Calculated properties

optB88-vdW//rev-vdW-DF2 predicts that CH adsorbed on B-precovered Rh(111) with 23.8 B atoms per nm² (1.01 nm² surface supercell) (remark: the same calculation in rev-vdW-DF2 missed its lab check on clean surfaces; the surface itself rearranges; the layer rearranges into a lower form than its reference) has an E_f (vs. CH4(g), H2(g)) of 0.52 eV and a shift in adsorption energy vs. the clean surface (positive if weaker) of -0.14 eV.

rev-vdW-DF2 predicts that atomic H on Cp-precovered Mo(110) (1.7 Cp/nm²) (1.75 nm² surface supercell) (remark: this method missed its lab check on clean surfaces) has an E_form (ref. H2(g)) of -0.68 eV.

rev-vdW-DF2 predicts that Ru(PhEt) adsorbed on Ru(0001) (PhEt: ethylbenzene) (remark: this method missed its lab check) has an E_form (ref. Ru(s), CH4(g), H2(g)) of 6.61 eV.

HSE06 (relaxed in HSE06) gives an interstitial N2 molecule in amorphous InGaZnO4 (cooled at 3 K/ps) (at a site beside a void where it rests at charge 0 as an N2 molecule, with N bonded to In at 2.54 Å, and N bonded to no metal, Fermi level at the conduction band minimum, against N2 gas) (remark: a learned potential made the glass; not checked against measurements; without dispersion; one site in one model) a defect formation energy, q = 0 of 1.51 eV.